First-principles data

interstitial H near the interfaces of the Hf₀.₅Zr₀.₅O₂/SiO₂/Si(001) structure, 0.7 Å into a-SiO₂ from interface 2 (first SiO₂-Hf₀.₅Zr₀.₅O₂ interface), bonded to 1 O for q = +1, to 1 Hf for q = -1 by r2SCAN meta-GGA (remark: one site in one model; shallow levels aren't counted; its depth differs with its charge) -> equilibrium trap charge state with EF at Ev of Si 1 e, stable charge state at the Si CBM -1 e
O vacancy near the interface of HfO₂/SiO₂ on the (001) surface of Si, 1.8 Å into the amorphous HfO₂ from interface 3, the second SiO₂/HfO₂ interface, bonded to 3 hafnium atoms by r2SCAN meta-GGA (remark: one site in one model; shallow levels aren't counted; a lower structure may be missing) -> equilibrium trap charge state with EF at Ev of Si 2 e, stable charge state at the Si CBM 1 e
S on Si's site near the interface of Si4O5N2 on Si(001), 2.9 Å into the Si from interface 1 by HISS (remark: one site in one model; shallow levels aren't counted) -> equilibrium trap charge state with EF at Ev of Si 2 e, stable charge state at the Si CBM 0.00 e
O_i near the SiO₂/Si(001) interface at a biaxial strain of ε = +1.5%, located 5.1 Å inside the amorphous SiO₂ layer from interface 2, coordinated by 1 O + 1 Si at charge 0 and by 2 Si at charge -2 by HSE06 hybrid DFT (remark: one site in one model; shallow levels aren't counted; the defect moves or rebonds away from this site; its depth differs with its charge) -> equilibrium trap charge state with EF at Ev of Si 0.00 e, stable charge state at the Si CBM -2 e
Si monovacancy near the interface between HfO₂ and Si(001), 3.0 Å into the Si from interface 2, the lower (001) face of Si against HfO2, at a site bonded to 4 Si by HISS (remark: one site in one model; shallow levels aren't counted; a nearby site is lower; a lower state of another sort isn't counted; a broken-symmetry spin state) -> equilibrium trap charge state with EF at Ev of Si 2 e, stable charge state at the Si CBM -1 e
O vacancy near the interface of ZrO₂/SiO₂ on the (001) surface of Si, 2.7 Å inside a-SiO₂, from interface 3, the second interface of SiO₂ with ZrO₂, site with 1 Si + 1 Zr neighbours by HISS (remark: one site in one model; shallow levels aren't counted; includes a wider rearrangement of the stack) -> equilibrium trap charge state with EF at Ev of Si 2 e, stable charge state at the Si CBM 0.00 e